Calculated properties

With G0W0 from r2SCAN, we obtain for H2B4O7 [P21] a computed least direct gap by G0W0 with spin-orbit coupling of 10.77 eV and a computed excess of the least direct gap over the band gap by G0W0 with spin-orbit coupling of 0.09 eV. Calculations on BaSrHf2O6 [I-42m, no. 121] with G0W0 from r2SCAN (with r2SCAN's spin-orbit coupling added) yield a computed least direct gap by G0W0 with spin-orbit coupling of 6.01 eV and a computed excess of the least direct gap over the band gap by G0W0 with spin-orbit coupling of 0.02 eV. Calculations on elpasolite K$_2$NaAlH$_6$ with G0W0 from r2SCAN yield a computed least direct gap by G0W0 with spin-orbit coupling of 5.61 eV and a computed excess of the least direct gap over the band gap by G0W0 with spin-orbit coupling of 0.43 eV. Calculations on RbTaF$_6$ [R$\bar{3}$, #148] with G0W0 from r2SCAN (with r2SCAN's spin-orbit coupling added) yield a computed least direct gap by G0W0 with spin-orbit coupling of 11.12 eV and a computed excess of the least direct gap over the band gap by G0W0 with spin-orbit coupling of 0.02 eV. Calculations on LiSr$_3$SbO$_6$ [R$\bar{3}$c, #167] with G0W0 from r2SCAN (with r2SCAN's spin-orbit coupling added) yield a computed least direct gap by G0W0 with spin-orbit coupling of 6.21 eV and a computed excess of the least direct gap over the band gap by G0W0 with spin-orbit coupling of 0.35 eV. With G0W0 from r2SCAN (with r2SCAN's spin-orbit coupling added), we obtain for KIOF4 [P21/m] a computed least direct gap by G0W0 with spin-orbit coupling of 8.85 eV and a computed excess of the least direct gap over the band gap by G0W0 with spin-orbit coupling of 0.00 eV. Calculations on Rb2MgHfO4 [P2/m] with G0W0 from r2SCAN (with r2SCAN's spin-orbit coupling added) yield a computed least direct gap by G0W0 with spin-orbit coupling of 5.71 eV and a computed excess of the least direct gap over the band gap by G0W0 with spin-orbit coupling of 0.07 eV. With G0W0 from r2SCAN (with r2SCAN's spin-orbit coupling added), we obtain for ordered TlBr$_{0.5}$Cl$_{0.5}$ [R$\bar{3}$m, #166] a computed least direct gap by G0W0 with spin-orbit coupling of 3.68 eV and a computed excess of the least direct gap over the band gap by G0W0 with spin-orbit coupling of 0.00 eV. Calculations on (H$_3$O)$_2$NaAl$_3$F$_{12}$ [R$\bar{3}$m, #166] with G0W0 from r2SCAN yield a computed least direct gap by G0W0 with spin-orbit coupling of 12.86 eV and a computed excess of the least direct gap over the band gap by G0W0 with spin-orbit coupling of 0.04 eV. With G0W0 from r2SCAN (with r2SCAN's spin-orbit coupling added), we obtain for CsAuS [Cmcm, #63] a computed least direct gap by G0W0 with spin-orbit coupling of 3.54 eV and a computed excess of the least direct gap over the band gap by G0W0 with spin-orbit coupling of 0.24 eV. Calculations on CsIO4 [I41/amd] with G0W0 from r2SCAN (with r2SCAN's spin-orbit coupling added) yield a computed least direct gap by G0W0 with spin-orbit coupling of 6.75 eV and a computed excess of the least direct gap over the band gap by G0W0 with spin-orbit coupling of 0.03 eV. Calculations on CaAl2Si2-type BaMg2As2 [P-3m1] with G0W0 from r2SCAN (with r2SCAN's spin-orbit coupling added) yield a computed least direct gap by G0W0 with spin-orbit coupling of 2.51 eV and a computed excess of the least direct gap over the band gap by G0W0 with spin-orbit coupling of 0.53 eV.